We ran PBEsol (partly with r2SCAN force constants) + T-matrix and Boltzmann transport on substitutional oxygen on the carbon site in 3C-silicon carbide (F4̄3m) (1 × 10²⁰ cm⁻³ defects in the +1 charge state, 1 unpaired electron each, excluding scattering by free carriers) (remark: the same calculation in r2SCAN missed its lab check on dopants that give free carriers; leaves out scattering by the defect's spin or reorientation) and found that its average mass-only phonon-defect scattering rate at 2 THz is 0.0015 ns⁻¹, its average mass-only phonon-defect scattering rate at 3 THz is 0.0081 ns⁻¹, its average mass-only phonon-defect scattering rate at 4 THz is 0.028 ns⁻¹, its average mass-only phonon-defect scattering rate at 6 THz is 0.18 ns⁻¹, its average mass-only phonon-defect scattering rate at 8 THz is 0.87 ns⁻¹ and its average mass-only phonon-defect scattering rate at 12 THz is 0.71 ns⁻¹.
We ran r2SCAN + T-matrix and Boltzmann transport on substitutional titanium on the boron site in cubic boron arsenide (F4̄3m) (neutral charge state, 1 unpaired electron, off-site Ti, resembling a vacancy–interstitial pair, defect concentration 1 × 10²⁰ cm⁻³) (remark: this method missed its lab check; leaves out scattering by the defect's spin or reorientation; rough, as its electronic state depends on the k-points) and found that its average mass-only phonon-defect scattering rate at 1.5 THz is 0.059 ns⁻¹, its average mass-only phonon-defect scattering rate at 2 THz is 0.21 ns⁻¹, its average mass-only phonon-defect scattering rate at 3 THz is 1.5 ns⁻¹, its average mass-only phonon-defect scattering rate at 4 THz is 9.8 ns⁻¹, its average mass-only phonon-defect scattering rate at 6 THz is 12 ns⁻¹ and its average mass-only phonon-defect scattering rate at 8 THz is 4.6 ns⁻¹.